With PBE+D3(BJ), we obtain for lithium formate monohydrate (LiCH₃O₃) ((001)-plane biaxial strain: -1.5%) an energy relative to the unstrained cell of 0.435 meV/atom and a mean in-plane stress, positive in tension of -0.488 GPa.

With MACE-MPA-0 (machine-learned potential), we obtain for ordered In₀.₅Ga₀.₅Sb (P3m1) ((101̄0)-plane biaxial strain: -1.2%) an energy relative to the unstrained cell of 2.434 meV/atom and a mean in-plane stress, positive in tension of -0.996 GPa.